First-principles data

A technetium substitutional on silicon (TcSi) in 4H-SiC (polytype 4H, defect charge -1, Si position with 4-fold C coordination at 1.89-1.90 Å) was studied in r2SCAN meta-GGA, where its C QTAIM charge (single atom, 2.0 Å from the defect centre, lower-valued of 2 site types there) equals -2.44 e, its q$_{Bader}$(C) at 2.0 Å from the defect centre (mean of 3 atoms, higher-valued of 2 distinct sets there) equals -2.36 e and its average partial charge from Bader analysis of 11 silicon atoms 3.1 Å away from the defect center equals 2.72 e.
A C atom (bonded to O and Ru, and to 3 W of the surface; one of 2 alike) of intact adsorbed tricarbonyl(1,3-cyclohexadiene)ruthenium on pristine tungsten (110) substrate (at a coverage of 0.88/nm²) was studied in r2SCAN on r2SCAN+rVV10 geometries (remark: partly dissociated, with a bond stretched by over 18%), where its ground-state Bader charge of C equals -0.07 e, its Bader charge on C in the core-hole state, including the charge of the hole equals -0.63 e, its adsorbate's uptake of Bader electrons in response to core ionisation (overstates the charge transfer) equals 1.04 and its full span of initial-state C 1s XPS shifts within the set of like atoms (highest − lowest) equals 0.11 eV.
A C atom (in C5H12CuNO; bonded to 2 H, N and C) of the adsorbed product of the step O-H* + Cu(dmap)2 → O-Cu(dmap)* + Hdmap (dmap = 1-dimethylamino-2-propoxo) on α-cristobalite SiO$_{2}$(101) with 4.9 Q³ silanols/nm² (at a coverage of 0.61/nm²) was studied in r2SCAN on r2SCAN+rVV10 geometries (remark: the product may have lower forms), where its ground-state Bader charge of C equals 0.29 e, its Bader charge on C in the core-hole state, including the charge of the hole equals -0.74 e and its adsorbate's uptake of Bader electrons in response to core ionisation (overstates the charge transfer) equals 0.13.
Within r2SCAN on r2SCAN+rVV10 geometries, a C atom (bonded to H and 2 C, and to Ir of the surface; C-C 1.48 to 1.51 Å, C-surface Ir 2.10 Å; one of 2 alike) of intact adsorbed (1,3-cyclohexadiene)(methylcyclopentadienyl)iridium on pristine iridium (111) substrate (at a coverage of 0.98/nm²) (remark: partly dissociated, with a bond stretched by over 18%) is found to have a ground-state Bader charge of C of -0.08 e, a Bader charge on C in the core-hole state, including the charge of the hole of -1.07 e and an adsorbate's uptake of Bader electrons in response to core ionisation (overstates the charge transfer) of 0.95.
Within r2SCAN on r2SCAN+rVV10 geometries, a C atom (bonded to H, 2 C and Mo, and to Mo of the surface; one of 2 alike) of intact adsorbed Mo(C6H6)2 on pristine molybdenum (110) substrate (at a coverage of 0.89/nm²) (remark: partly dissociated, with a bond stretched by over 18%) is found to have a ground-state Bader charge of C of -0.28 e, a Bader charge on C in the core-hole state, including the charge of the hole of -1.19 e and an adsorbate's uptake of Bader electrons in response to core ionisation (overstates the charge transfer) of 0.90.
A C atom (in C5H16NSi, which has no bond to the surface; bonded to 3 H and N; one of 2 alike) of reacted SiMe3(NMe2) (turned into C5H16NSi (with H from the slab, with no bond to the surface)) on zinc-blende ZnS(110), with one H2S for each top Zn, a third of them split into SH and H (coverage 0.82 per nm²) was studied in r2SCAN on r2SCAN+rVV10 geometries (remark: the surface is metastable, as it has a lower form; other products may be lower), where its ground-state Bader charge of C equals 0.31 e, its Bader charge on C in the core-hole state, including the charge of the hole equals -0.78 e, its adsorbate's uptake of Bader electrons in response to core ionisation (overstates the charge transfer) equals 0.13 and its full span of initial-state C 1s XPS shifts within the set of like atoms (highest − lowest) equals 0.10 eV.
Within r2SCAN on r2SCAN+rVV10 geometries, a C atom (in a molecule with no bond to the surface; bonded to H, O and 2 C) of intact adsorbed iPrOH on amorphous Si$_{3}$N$_{4}$ surface with 4.3 NH$_{2}$ and 4.3 NH groups per nm² (at a coverage of 0.86/nm²) (remark: one small patch, and a learned potential made the glass; the surface is metastable, as it has a lower form) is found to have a ground-state Bader charge of C of 0.55 e, a Bader charge on C in the core-hole state, including the charge of the hole of -0.55 e and an adsorbate's uptake of Bader electrons in response to core ionisation (overstates the charge transfer) of 0.08.
A C atom (in C4H10O2Sb; bonded to 3 H and C; one of 2 alike) of the adsorbed product of the step Si-H* + Sb(OEt)3 → Si-Sb(OEt)2* + EtOH on H–Si(100)(2×1) with one Si–H bond per dimer atom (at a coverage of 0.85/nm²) was studied in r2SCAN on r2SCAN+rVV10 geometries (remark: the product may have lower forms; less sure, as electrons probably drifted into a level that the hole pulls down), where its Bader charge on C in the core-hole state, including the charge of the hole equals -1.12 e and its adsorbate's uptake of Bader electrons in response to core ionisation (overstates the charge transfer) equals 0.17.
Within r2SCAN on r2SCAN+rVV10 geometries, a C atom (bonded to 2 O and C, and to O of the surface) of intact adsorbed acetic acid on bare (010) face of beta-Ga$_{2}$O$_{3}$ (at a coverage of 0.73/nm²) (remark: the surface is metastable, as it has a lower form; at best metastable, as a reacted form is lower; a bond of the surface opens) is found to have a ground-state Bader charge of C of 1.55 e, a Bader charge on C in the core-hole state, including the charge of the hole of 0.41 e and an adsorbate's uptake of Bader electrons in response to core ionisation (overstates the charge transfer) of 0.66.
Within r2SCAN on r2SCAN+rVV10 geometries, a C atom (bonded to 2 H, C and S) of intact adsorbed EtSH on bare h-La$_{2}$O$_{3}$(0001) (at a coverage of 0.83/nm²) (remark: at best metastable, as a reacted form is lower) is found to have a ground-state Bader charge of C of -0.08 e.
Within r2SCAN on r2SCAN+rVV10 geometries, a C atom (bonded to 3 C) of intact adsorbed Pt(MeCp)Me3 on amorphous InGaZnO4 with 6.9 OH per nm² (coverage 0.86 per nm²) (remark: one small patch, and a learned potential made the glass; the surface is metastable, as it has a lower form; partly dissociated, with a bond stretched by over 18%; a bond of the surface opens) is found to have a ground-state Bader charge of C of -0.04 e, a Bader charge on C in the core-hole state, including the charge of the hole of -1.22 e and an adsorbate's uptake of Bader electrons in response to core ionisation (overstates the charge transfer) of 0.18.
A C atom (in C16H40N4Ta, which has no bond to the surface; bonded to 2 H, N and C; one of 6 alike) of reacted Ta(NtBu)(NEt2)3 (turned into C16H40N4Ta (with H from the slab, with no bond to the surface)) on ruthenium (0001) bearing a complete H adlayer in the fcc positions (at a coverage of 0.63/nm²) was studied in r2SCAN on r2SCAN+rVV10 geometries (remark: other products may be lower), where its ground-state Bader charge of C equals 0.42 e and its full span of initial-state C 1s XPS shifts within the set of like atoms (highest − lowest) equals 0.69 eV.
Within r2SCAN on r2SCAN+rVV10 geometries, a C atom (bonded to 2 H, C and Ga; C-C 1.53 Å, C-Ga 1.99 Å; one of 2 alike) of intact adsorbed GaEt3 on bare GaAs(110) (coverage 0.74 per nm²) (remark: at best metastable, as a reacted form is lower) is found to have a ground-state Bader charge of C of -0.35 e, a Bader charge on C in the core-hole state, including the charge of the hole of -1.18 e and an adsorbate's uptake of Bader electrons in response to core ionisation (overstates the charge transfer) of 0.22.
Within r2SCAN on r2SCAN+rVV10 geometries, a C atom (bonded to 3 H and C) of intact adsorbed acetic acid on bare α-Al2O3(1-102) (coverage 0.82 per nm²) (remark: at best metastable, as a reacted form is lower) is found to have a ground-state Bader charge of C of 0.00 e, a Bader charge on C in the core-hole state, including the charge of the hole of -1.10 e and an adsorbate's uptake of Bader electrons in response to core ionisation (overstates the charge transfer) of 0.18.
Within r2SCAN on r2SCAN+rVV10 geometries, a C atom (bonded to 3 H and C; one of 4 alike) of intact adsorbed Zr(NEtMe)4 on hydroxylated (-111) face of monoclinic-phase ZrO$_{2}$ bearing 4.5 bridging OH groups per square nanometer (at a coverage of 0.75/nm²) (remark: a bond of the surface opens) is found to have a ground-state Bader charge of C of 0.08 e, a Bader charge on C in the core-hole state, including the charge of the hole of -1.09 e, an adsorbate's uptake of Bader electrons in response to core ionisation (overstates the charge transfer) of 0.13 and a full span of initial-state C 1s XPS shifts within the set of like atoms (highest − lowest) of 0.16 eV.
A C atom (bonded to 3 H and Si; one of 3 alike) of intact adsorbed SiMe3(OH) on amorphous HfO2 with 6.7 OH per nm² (coverage 0.84 per nm²) was studied in r2SCAN on r2SCAN+rVV10 geometries (remark: one small patch, and a learned potential made the glass), where its ground-state Bader charge of C equals -0.71 e, its Bader charge on C in the core-hole state, including the charge of the hole equals -1.39 e, its adsorbate's uptake of Bader electrons in response to core ionisation (overstates the charge transfer) equals 0.09 and its full span of initial-state C 1s XPS shifts within the set of like atoms (highest − lowest) equals 0.09 eV.